Task: estimate the r²SCAN+D3(BJ) result for germanium at the indium position in AlGa2InAs4 [P-4m2, no. 115] (1 in 4).
Answer: calculated maximum bandgap in the neighbourhood of the Fermi energy 0.679 eV and calculated HOMO-LUMO gap 0.000 eV

Q: What does DFT (PBEsol) give for CuSrBaO3 [Imm2, no. 44]?
A: The cell volume per atom is 15.7 A^3/atom.